Simulation summary

Task: estimate the HSE06 result for selenium at the bromine position (Se_Br) (site 1 of 3) in NaGaBr4 (space group Pnma, No. 62) (sublattice concentration 1/16).
Answer: unit-cell parameter a 14.07 Å, length of lattice vector b 7.647 Å, c-axis lattice parameter 7.766 Å, mean distance between the dopant and the closest atom 2.357 Å and relative variation of the volume per atom -0.549 %

Q: What does BLYP give for Sb substituting for Te (5-fold site) in CsRbTe3 (space group Cc) (1 in 18)?
A: The net spin magnetic moment per cell is 1 μ_B and the maximum spin magnetic moment on a single atom is 0.448 μ_B.

Task: estimate the HSE06 result for Zn6SSe5 (space group R3, No. 146).
Answer: unit-cell parameter a 13.83 Å and c-axis lattice parameter 19.65 Å

Task: estimate the PBEsol result for the (100) surface plane of Nb5Bi (space group Cmmm, No. 65) (9.2 Å thick).
Answer: WF 4.43 eV

Q: What does r2SCAN+rVV10 give for PbAt2 (space group R-3m, No. 166)?
A: The conduction-band effective mass is 0.22 m0.

Task: estimate the PBEsol result for BaRhPd2Ga4 (space group R-3m, No. 166).
Answer: elastic constant C33 107.3 GPa, elastic constant C44 37.10 GPa, polycrystalline Poisson's ratio ν (Hill average) 0.321, longitudinal wave velocity of the polycrystalline aggregate 4.008 km s⁻¹, speed of sound (shear waves, polycrystal) 2.057 km s⁻¹ and Debye temperature derived from elastic moduli 257.8 K

Task: estimate the PBEsol+DMFT result for a neutral Zr vacancy (11-fold site) in Zr6PdTe2 (space group P31m) (27-atom cell).
Answer: largest local d moment surviving at long times in the paramagnet 0.032 μ_B and maximum instantaneous local moment of a d shell 0.889 μ_B

Task: estimate the PBEsol result for ordered Ga0.8Al0.2As0.6Sb0.4 (space group R3m, No. 160) (remark: without LO-TO splitting).
Answer: highest Γ-point phonon frequency 360 cm^-1

Task: estimate the M06-SX result for Cl substituting for N in TaN (space group P-62m) (1 in 18).
Answer: D(E) averaged from about 0.4 eV below to about 0.4 eV above EF 0.135 states/eV per atom

Task: estimate the HSE06 result for the (11-20) surface plane of Ba2Pd6CuP (space group R-3m, No. 166) (10.2 Å thick) (remark: doubtful: it includes the strain energy of another functional's geometry).
Answer: surface energy γ 0.80 J/m^2

Q: What does PBEsol give for WRhPtNi (space group I-4m2)?
A: The D(E) averaged from about 0.4 eV below to about 0.4 eV above EF is 0.744 states/eV per atom.

Task: estimate the PBEsol+DMFT result for a neutral yttrium vacancy (V_Y) in Y3MnAl3Ge2 (space group P-62m, No. 189) (27-atom simulation cell) (remark: not the ground state).
Answer: largest local d moment surviving at long times in the paramagnet 3.037 μ_B and maximum instantaneous local moment of a d shell 3.269 μ_B